amorphous SiO2 with 4.1 OH per nm², reaction O-[C4H12NSi]* + MoO2Br2 → O-MoOBr2(O[C4H12NSi])* at a full inhibitor layer of bis(dimethylamino)dimethylsilane (bound by SiMe2(NMe2)2 + H* → SiC4H12N* + C2H7N; 2.1 per nm²), 1.45 nm² cell, gas at 10 Pa
functional: transition-state theory on optB88-vdW//r²SCAN+rVV10
remark: not checked against measurements; one patch of a glass that a learned potential made; the slab has a lower form; with estimated vibrations
log10 of the first-order rate constant for reaction of the adsorbed species, in s⁻¹, at 400 °C: -0.1

amorphous Si3N4 surface with 4.3 NH2 nm⁻² and 4.3 NH nm⁻², reaction N-H* + HfCp2Me2 → N-Hf(C5H5)2Me* + CH4 (HfCp2Me2 = bis(cyclopentadienyl)dimethylhafnium) at a full inhibitor layer of acetylacetone (enol) (bound by Hacac + NH2* → C5H7O2* + NH3; 3.4 per nm²), A = 1.16 nm², P = 10 Pa
functional: transition-state theory on ωB97M-V//r²SCAN+rVV10
remark: not checked against measurements; from a constrained structure, not a true saddle; its edge-sharing tetrahedra may be unusually reactive; one patch of a glass that a learned potential made; the slab has a lower form; with estimated vibrations
log10 of the first-order rate constant for reaction of the adsorbed species, in s⁻¹, at 250 °C: -67.1